Calculated properties

formula; symmetry; functional; result
PbMg₂Cl₆; P3̄1m; DFT-r2SCAN; volume 25 Å^3/atom
(0001)-oriented TiCo₆Ge₆ surface; P6/mmm; DFT-r2SCAN; work function φ 5.0 eV
ScFe3B2; P6/mmm; DFT-r2SCAN; "modulus of elasticity in shear 94 GPa; Young's modulus E 243 GPa"
Mg₂Al₂SiO₅(OH)₄; P2₁; the RPA on the volume (on r2SCAN's orbitals); RPA equilibrium volume 9.54 Å^3/atom